First-principles data

We ran DFT (PBEsol) on NbPd2Al3 (P4/mmm) and found that its formation energy per atom is -0.7 eV/atom.
When CdAl4SbAsP2Se (Pm) is calculated with WC (remark: doubtful: it includes the strain energy of another functional's geometry), the formation energy per atom is -0.4 eV/atom.
When Pd7SnP2 (Fmmm) is calculated with PET-OMat-S (machine-learned potential), the formation energy per atom is -0.5 eV/atom.
We ran r2SCAN meta-GGA on Sc2GeTe4 (I-4m2) and found that its formation energy per atom is -0.9 eV/atom.
When Hf3Zr3CoAl2 (P-62m) is calculated with mBEEF, the formation energy per atom is -0.3 eV/atom.
We ran PET-OMat-S (machine-learned potential) on ordered Mg0.75Cd0.25IrRhAl (P-43m) and found that its formation energy per atom is -0.7 eV/atom.
When ordered IrAsTe0.5Se0.5 (P21) is calculated with HSE06 hybrid DFT, the formation energy per atom is -0.7 eV/atom.
When BaCa2Br6 (P-31m) is calculated with WC (remark: doubtful: it includes the strain energy of another functional's geometry), the formation energy per atom is -2.2 eV/atom.